DFT results

| formula | space group | case | functional | result |
|---|---|---|---|---|
| monoclinic Al$_{3}$Ir$_{2}$Ca$_{2}$ | C2/m, #12 | $\mathrm{Ca_{Al}}^{0}$ (next to 2 Al and 4 Ir), periodic cell with 28 atoms | HSE06 hybrid DFT | near-Fermi-level density of states (DOS, window half-width ≈ 0.4 eV) 0.387 states/eV per atom |
| hexagonal SnCr$_{6}$NbGe$_{5}$ | P$\bar{6}$m2, #187 | - | TM | near-Fermi-level density of states (DOS, window half-width ≈ 0.4 eV) 0.926 states/eV per atom |
| rhombohedral ZnCo$_{4}$Ti$_{3}$ | R$\bar{3}$m, #166 | $\mathrm{Hf_{Ti}}$ (14-fold site), substitution level 1/12 | r2SCAN+rVV10 | near-Fermi-level density of states (DOS, window half-width ≈ 0.4 eV) 0.410 states/eV per atom; spin polarization near E$_{F}$ 56.80 %; total spin moment per cell 8.062 μB; largest atomic spin magnetic moment 1.151 μB |
| triclinic ZnCu$_{11}$Y | P$\bar{1}$, #2 | - | GGA-PBEsol | near-Fermi-level density of states (DOS, window half-width ≈ 0.4 eV) 0.372 states/eV per atom |
| tetragonal Al$_{5}$CoSc | P4/mmm, #123 | $\mathrm{Au_{Co}}$, substitution level 1/4 | GGA-PBEsol | near-Fermi-level density of states (DOS, window half-width ≈ 0.4 eV) 0.325 states/eV per atom |
| triclinic Sc$_{5}$GeTe$_{5}$ | P$\bar{1}$, #2 | $\mathrm{Se_{Te}}$ (site 3 of 3), substitution level 1/15 | GGA-PBEsol | near-Fermi-level density of states (DOS, window half-width ≈ 0.4 eV) 0.293 states/eV per atom |
| Ti2Pt3Zn2 | R-3m | Al substituting for Zn, 1 in 8 | r2SCAN+rVV10+SOC | near-Fermi-level density of states (DOS, window half-width ≈ 0.4 eV) 0.522 states/eV per atom |
| monoclinic Sc$_{4}$GeAs$_{2}$Se | P2/m, #10 | $\mathrm{Ti_{Sc}}$ (next to 3 As, 1 Ge and 2 Se), x_Ti = 6.25% | r2SCAN+SOC | near-Fermi-level density of states (DOS, window half-width ≈ 0.4 eV) 0.234 states/eV per atom |
| tetragonal ordered W$_{0.75}$Mo$_{0.25}$GeSi | P4mm, #99 | - | optB88-vdW | near-Fermi-level density of states (DOS, window half-width ≈ 0.4 eV) 0.197 states/eV per atom |
| NiAs-type titanium monosulfide | - | $\mathrm{Cr_{Ti}}$, substitution level 1/18 | GGA-PBEsol | near-Fermi-level density of states (DOS, window half-width ≈ 0.4 eV) 0.603 states/eV per atom; spin polarization near E$_{F}$ 3.35 %; total spin moment per cell 0.772 μB; largest atomic spin magnetic moment 1.176 μB |
| hexagonal Ti$_{5}$Si$_{3}$ (pentatitanium trisilicide) | P6$_{3}$/mcm, #193 | - | r2SCAN+rVV10 | near-Fermi-level density of states (DOS, window half-width ≈ 0.4 eV) 0.633 states/eV per atom |
| trigonal Nb$_{2}$V$_{2}$C$_{3}$Si | P3m1, #156 | - | GGA-PBEsol | near-Fermi-level density of states (DOS, window half-width ≈ 0.4 eV) 0.544 states/eV per atom; Voigt–Reuss–Hill shear modulus 145.6 GPa; Young's modulus (Voigt–Reuss–Hill average) 366.2 GPa; C$_{11}$ 426.6 GPa; C$_{12}$ 165.5 GPa; C$_{13}$ 178.1 GPa |